Computed values

revPBE run on Ga4InAl3Sb8 (space group P1) (remark: doubtful: it includes the strain energy of another functional's geometry) finished: ΔE_mix vs. Cm InGaSb2 and Cm AlGaSb2 = 2.953 meV per atom
PBEsol run on AlIn3Ga4Sb8 (space group Cm) finished: ΔE_mix vs. Cm InGaSb2 and Cm AlGaSb2 = 3.840 meV per atom